Computed values

| Formula | Symmetry | System | Functional | Mean density of states in a window of roughly ±0.2 eV centred on EF [states/eV per atom] |
|---|---|---|---|---|
| CuInO2 | C2 | on the lattice of CuGaO2 | DFT (PBEsol) | 0.196 |